DFT results

1. tetragonal silver gallium sulfide (110) with a fluorite calcium fluoride (110) overlayer: r2SCAN+rVV10 ideal work of separation (W_sep) 0.661 J m-2, shortest film–substrate distance 1.86 Å, interface dipole -2.13 eV
2. rhombohedral antimony triiodide (01-12) with a cubic copper tantalum sulfide (110) overlayer: r2SCAN+rVV10 ideal work of separation (W_sep) 0.598 J m-2, shortest film–substrate distance 2.48 Å, interface dipole 0.203 eV
3. Fm-3m KF(100) on P-3m1 La2O2S(01-11): r2SCAN+rVV10 ideal work of separation (W_sep) 0.331 J m-2, shortest film–substrate distance 2.56 Å, interface dipole -1.88 eV
4. hexagonal aluminum nitride (10-10) with a cubic TiW (100) [bcc (100)] overlayer: r2SCAN+rVV10 (remark: this method failed a lab check: work of separation) ideal work of separation (W_sep) 2.79 J m-2